Task: estimate the r²SCAN+rVV10 result for orthorhombic KHgPuS<sub>3</sub> [Cmcm, #63].
Answer: formation energy -1.36 eV per atom

Q: What does r²SCAN give for Ba2AmRuO6 [Fm-3m]?
A: The formation energy is -2.58 eV per atom.

Task: estimate the r²SCAN result for SrLaAgS3 [Pnma].
Answer: formation energy -1.89 eV per atom

Q: What does r²SCAN+U give for triclinic LiMnAs<sub>2</sub>O<sub>7</sub> [P1, #1]?
A: The formation energy is -1.73 eV per atom.

Task: estimate the r²SCAN result for rhombohedral LaCu<sub>2</sub>Ag [R-3m, #166].
Answer: formation energy -0.13 eV per atom

Task: estimate the r²SCAN+rVV10 result for PaOTe [P4/nmm].
Answer: formation energy -2.52 eV per atom

Q: What does r²SCAN+rVV10 give for rhombohedral Fr<sub>2</sub>O [R-3m, #166]?
A: The formation energy is -1.15 eV per atom.

Task: estimate the r²SCAN+rVV10 result for triclinic C<sub>18</sub>H<sub>9</sub>N<sub>5</sub> [P-1, #2].
Answer: formation energy 0.13 eV per atom

Q: What does r²SCAN+rVV10 give for CsRbPo5 [Cm]?
A: The formation energy is -0.58 eV per atom.

Q: What does r²SCAN give for monoclinic KC<sub>4</sub>O<sub>2</sub>F<sub>2</sub> [P2/c, #13]?
A: The formation energy is -1.13 eV per atom.

Task: estimate the r²SCAN+rVV10 result for triclinic LiSeBr<sub>4</sub> [P-1, #2].
Answer: formation energy -0.63 eV per atom

Q: What does r²SCAN give for orthorhombic FeBeSi [Fdd2, #43]?
A: The formation energy is -0.27 eV per atom.

Q: What does r²SCAN give for orthorhombic SrB<sub>4</sub>Se<sub>7</sub> [Pmn2<sub>1</sub>, #31]?
A: The formation energy is -0.53 eV per atom.

Q: What does r²SCAN give for tetragonal YPdCuGe<sub>2</sub> [I-4m2, #119]?
A: The formation energy is -0.69 eV per atom.

Task: estimate the r²SCAN result for tetragonal BaPtSn<sub>3</sub> [I4mm, #107].
Answer: formation energy -0.73 eV per atom

Q: What does r²SCAN give for Nb3Zn3N [Fd-3m]?
A: The formation energy is -0.61 eV per atom.

Q: What does r²SCAN give for tetragonal Sr<sub>2</sub>Pt<sub>3</sub>AuSb<sub>4</sub> [P-4m2, #115]?
A: The formation energy is -0.80 eV per atom.

Q: What does r²SCAN give for tetragonal NiRh<sub>5</sub>Pt<sub>4</sub> [P4/mmm, #123]?
A: The formation energy is -0.01 eV per atom.

Task: estimate the r²SCAN result for tetragonal Cu<sub>2</sub>PdAlSe<sub>4</sub> [I-42m, #121].
Answer: formation energy -0.42 eV per atom

Task: estimate the r²SCAN result for orthorhombic Ca<sub>2</sub>MgZn [Cmcm, #63].
Answer: formation energy -0.17 eV per atom

Q: What does r²SCAN give for orthorhombic Fe<sub>2</sub>Ni [Immm, #71]?
A: The formation energy is -0.04 eV per atom.

Task: estimate the r²SCAN result for rhombohedral UZrN<sub>2</sub> [R-3m, #166].
Answer: formation energy -1.79 eV per atom

Q: What does r²SCAN give for PtCuAl2 [Fm-3m]?
A: The formation energy is -0.69 eV per atom.

Task: estimate the r²SCAN result for LaAlO3 [P-1].
Answer: formation energy -3.53 eV per atom
As measured, La2Al2O6 (R-3c) has a formation enthalpy of -3588 kJ/mol (298 K).